C$_4$H$_8$GeO$_8$ [No. 14]; r2SCAN+rVV10; average electron effective mass: 6.90 m0